When perovskite CaTiO3 with 2 Sn for Ti in 8 formula units (one quasi-random cell, stress-free, space group P21, pseudocubic axes a ≤ b ≤ c, single domain at 0 K and fixed strain) is calculated with DFT-LDA (remark: the same calculation in r2SCAN+rVV10 missed its lab check; the cell is polar, so this may be a frozen ferroelectric's response; r2SCAN+rVV10 overestimates undoped CaTiO3's permittivity), the ΔD/(ε_0 ΔE) along b between E = ±1 MV/cm is 100, the ΔP_b from 0 to 1 MV/cm (E ∥ b) is 8.77 μC/cm² and the W_st (1 MV/cm, E ∥ b) is 3.33 J/cm³. We ran DFT-LDA on rutile-phase TiO₂ (C2/m film in (111) orientation, strained toward IrO₂ by 25% of the lattice mismatch, ideal rutile axes labeled so that a ≤ b, one domain, fixed lattice vectors, T = 0 K) (remark: the same calculation in r2SCAN+rVV10 missed its lab check; undoped rutile TiO2 comes out much too soft) and found that its secant permittivity along the film normal between ±1 MV/cm is 230, its P_ind normal to the film (E = 1 MV/cm) is 20.27 μC/cm² and its capacitive energy density at 1 MV/cm (E ⊥ film plane) is 8.92 J/cm³. We ran GGA-PBEsol on anatase-type TiO₂ with Ti-site co-doping by 2 In and 1 W per 8 formula units (most stable ordering identified (P1), optimized at zero stress, undistorted anatase axes labeled so that a ≤ b, single-domain state at 0 K and fixed strain) (remark: the same calculation in r2SCAN+rVV10 missed its lab check; seems to include a switch that may be irreversible; the cell is polar, so this may be a frozen ferroelectric's response) and found that its ΔD/(ε_0 ΔE) along b between E = ±1 MV/cm is 74.8, its ΔP_b at 1 MV/cm (stiffer polarity) is 3.89 μC/cm², its b-axis energy storage density (ESD) at 1 MV/cm in the stiffer sense is 1.74 J/cm³, its b-axis polarization induced by a 1 MV/cm field of the softer polarity is 9.17 μC/cm² and its charged energy density for a b-axis field of 1 MV/cm with the dielectrically softer polarity is 3.40 J/cm³. We ran DFT-LDA on a rutile cell of 8 TiO₂ formula units with 1 Ti replaced with In and 1 Li inserted interstitially (most stable configuration found, fully relaxed cell, P1 symmetry, parent rutile axes a ≤ b, monodomain response at 0 K and fixed strain) (remark: the same calculation in r2SCAN+rVV10 missed its lab check; functionals disagree on how polar it is; seems to include a switch that may be irreversible; the cell is polar, so this may be a frozen ferroelectric's response; undoped rutile TiO2 comes out much too soft) and found that its c-axis relative permittivity between −1 and +1 MV/cm is 127, its electric polarisation induced by a 1 MV/cm field in the less polarisable sense of the c axis is 8.98 μC/cm², its W_st at 1 MV/cm (along c, stiffer sense) is 4.29 J/cm³, its field-induced polarization at 1 MV/cm along c (softer field polarity) is 13.37 μC/cm² and its electrostatic energy density stored under a field of 1 MV/cm applied in the softer sense of the c axis is 4.37 J/cm³. We ran GGA-PBEsol on rutile-phase TiO₂ (coherent epitaxial (101) film on RuO₂ substrate, space group P21/c, parent rutile axes, single-domain state at 0 K, strain held fixed) (remark: the same calculation in r2SCAN+rVV10 missed its lab check; undoped rutile TiO2 comes out much too soft) and found that its secant permittivity along the film normal between ±1 MV/cm is 323, its P_ind normal to the film (E = 1 MV/cm) is 28.47 μC/cm² and its capacitive energy density at 1 MV/cm (E ⊥ film plane) is 10.81 J/cm³. When rutile TiO₂ with 1 Ti replaced by Zr in a supercell of 8 formula units ((110) film clamped to the lattice of IrO2, space group P1, the ideal rutile cell's axes a ≤ b, single domain at 0 K and fixed strain) is calculated with r2SCAN+rVV10 with PBEsol's Born charges and ε∞ (remark: this method missed its lab check; for one orientation of the dopants; seems to include a switch that may be irreversible; the cell is polar, so this may be a frozen ferroelectric's response; undoped rutile TiO2 comes out much too soft), the secant permittivity along the film normal between ±1 MV/cm is 260, the out-of-plane induced polarization at 1 MV/cm (stiffer sense) is 18.64 μC/cm² and the out-of-plane energy storage density at 1 MV/cm (stiffer polarity) is 9.38 J/cm³. When rutile TiO2 with 1 Pb for Ti and 1 O vacancy in 16 formula units (lowest arrangement found, stress-free, space group Cm, the ideal rutile cell's axes a ≤ b, single domain at 0 K and fixed strain) is calculated with DFT-LDA (remark: the same calculation in r2SCAN+rVV10 missed its lab check; the rutile cell is partly reconstructed; the rutile cell can't hold a distortion that may lower it; the cell is polar, so this may be a frozen ferroelectric's response; undoped rutile TiO2 comes out much too soft), the c-axis relative permittivity between −1 and +1 MV/cm is 193, the electric polarisation induced by a 1 MV/cm field in the less polarisable sense of the c axis is 14.33 μC/cm², the W_st at 1 MV/cm (along c, stiffer sense) is 6.36 J/cm³, the field-induced polarization at 1 MV/cm along c (softer field polarity) is 19.75 μC/cm² and the electrostatic energy density stored under a field of 1 MV/cm applied in the softer sense of the c axis is 8.72 J/cm³. When Al-doped rutile TiO₂ with 2 Al replacing Ti and 1 O vacancy per 16 formula units (lowest-energy config. found, zero-stress cell, s.g. Cm, ideal-rutile axes a ≤ b, monodomain, const. strain, 0 K) is calculated with GGA-PBEsol (remark: the same calculation in r2SCAN+rVV10 missed its lab check; functionals disagree on whether it's polar; seems to include a switch that may be irreversible; the cell is polar, so this may be a frozen ferroelectric's response; undoped rutile TiO2 comes out much too soft), the c-axis relative permittivity between −1 and +1 MV/cm is 271, the electric polarisation induced by a 1 MV/cm field in the less polarisable sense of the c axis is 11.93 μC/cm², the W_st at 1 MV/cm (along c, stiffer sense) is 4.99 J/cm³, the field-induced polarization at 1 MV/cm along c (softer field polarity) is 35.89 μC/cm² and the electrostatic energy density stored under a field of 1 MV/cm applied in the softer sense of the c axis is 5.05 J/cm³. When NdScO₃ (perovskite) (stress-free Pnma structure, pseudocubic axes a ≤ b ≤ c, single domain, 0 K, constant strain) is calculated with DFT-LDA (remark: not checked against measurements), the dielectric constant along a between fields of ±1 MV/cm is 23.6, the field-induced polarization along a at 1 MV/cm is 2.00 μC/cm² and the energy storage density at 1 MV/cm along the a axis is 1.00 J/cm³. We ran r2SCAN+rVV10 with PBEsol's Born charges and ε∞ on a coherent rutile TiO₂/HfO₂ multilayer with periodic (110) stacking (layers alternately 2 and 1 cation planes thick, stress-free, space group P1̄, a ≤ b in the ideal rutile setting, mechanically clamped single-domain response at 0 K) (remark: this method missed its lab check; the rutile cell can't hold a distortion that may lower it; undoped rutile TiO2 comes out much too soft) and found that its dielectric constant κ normal to the layers, averaged over the field range ±1 MV/cm is 59.0, its P(1 MV/cm) − P(0) normal to the layers is 5.13 μC/cm² and its out-of-plane ESD at 1 MV/cm is 2.54 J/cm³. We ran GGA-PBEsol on gadolinium-doped TiO₂ anatase (2 Gd in place of titanium and 1 vacant oxygen site in 16 formula units) (most stable ordering identified (P1), optimized at zero stress, undistorted anatase axes labeled so that a ≤ b, single-domain state at 0 K and fixed strain) (remark: the same calculation in r2SCAN+rVV10 missed its lab check; the anatase cell is probably only metastable; seems to include a switch that may be irreversible; the cell is polar, so this may be a frozen ferroelectric's response) and found that its ΔD/(ε_0 ΔE) along b between E = ±1 MV/cm is 80.6, its ΔP_b at 1 MV/cm (stiffer polarity) is 4.13 μC/cm², its b-axis energy storage density (ESD) at 1 MV/cm in the stiffer sense is 2.02 J/cm³, its b-axis polarization induced by a 1 MV/cm field of the softer polarity is 9.97 μC/cm² and its charged energy density for a b-axis field of 1 MV/cm with the dielectrically softer polarity is 2.26 J/cm³. We ran DFT-LDA on perovskite BaTiO3 with 1 Ti vacancy and 2 O vacancies in 8 formula units (lowest arrangement found, stress-free, space group Cm, pseudocubic axes a ≤ b ≤ c, single domain at 0 K and fixed strain) (remark: the same calculation in r2SCAN+rVV10 missed its lab check; seems to include a switch that may be irreversible; the cell is polar, so this may be a frozen ferroelectric's response) and found that its ΔD/(ε_0 ΔE) along b between E = ±1 MV/cm is 117, its ΔP_b at 1 MV/cm (stiffer polarity) is 8.82 μC/cm², its b-axis energy storage density (ESD) at 1 MV/cm in the stiffer sense is 4.56 J/cm³, its b-axis polarization induced by a 1 MV/cm field of the softer polarity is 11.73 μC/cm² and its charged energy density for a b-axis field of 1 MV/cm with the dielectrically softer polarity is 4.68 J/cm³. We ran GGA-PBEsol on dysprosium-doped TiO₂ anatase (2 Dy in place of titanium and 1 vacant oxygen site in 12 formula units) (most stable ordering identified (P1), optimized at zero stress, undistorted anatase axes labeled so that a ≤ b, single-domain state at 0 K and fixed strain) (remark: the same calculation in r2SCAN+rVV10 missed its lab check; the anatase cell is partly reconstructed; the cell is polar, so this may be a frozen ferroelectric's response) and found that its ΔD/(ε_0 ΔE) along b between E = ±1 MV/cm is 33.1, its ΔP_b at 1 MV/cm (stiffer polarity) is 2.80 μC/cm², its b-axis energy storage density (ESD) at 1 MV/cm in the stiffer sense is 1.39 J/cm³, its b-axis polarization induced by a 1 MV/cm field of the softer polarity is 2.88 μC/cm² and its charged energy density for a b-axis field of 1 MV/cm with the dielectrically softer polarity is 1.45 J/cm³. We ran DFT-LDA on defective SrTiO₃ in the perovskite structure with 1 Sr vacancy and 2 Ti-site Nb per 8 f.u. (lowest-energy configuration found, zero stress, space group P2, pseudocubic axes a ≤ b ≤ c, single-domain response at 0 K and constant strain) (remark: the same calculation in r2SCAN+rVV10 missed its lab check; the cell is polar, so this may be a frozen ferroelectric's response; omits the quantum motion that keeps real SrTiO3 non-polar) and found that its ΔD/(ε_0 ΔE) along b between E = ±1 MV/cm is 172, its ΔP_b from 0 to 1 MV/cm (E ∥ b) is 15.10 μC/cm² and its W_st (1 MV/cm, E ∥ b) is 6.51 J/cm³. We ran GGA-PBEsol on a coherent rutile TiO₂/SnO₂ multilayer with periodic (100) stacking (1 and 1 cation planes in turn, stress-free, space group Cmm2, the ideal rutile cell's axes, single domain at 0 K and fixed strain) (remark: the same calculation in r2SCAN+rVV10 missed its lab check; undoped rutile TiO2 comes out much too soft) and found that its dielectric constant κ normal to the layers, averaged over the field range ±1 MV/cm is 22.6, its P(1 MV/cm) − P(0) normal to the layers is 1.91 μC/cm² and its out-of-plane ESD at 1 MV/cm is 0.95 J/cm³. We ran r2SCAN+rVV10 with PBEsol's Born charges and ε∞ on rutile-phase TiO₂ ((101) film strained 50% of the way to the lattice of WO2, space group P1, the ideal rutile cell's axes, single domain at 0 K and fixed strain) (remark: this method missed its lab check; the field probably drives it into or near another form; its symmetry isn't settled; undoped rutile TiO2 comes out much too soft) and found that its secant permittivity along the film normal between ±1 MV/cm is 320, its out-of-plane induced polarization at 1 MV/cm (stiffer sense) is 25.05 μC/cm² and its out-of-plane energy storage density at 1 MV/cm (stiffer polarity) is 14.75 J/cm³.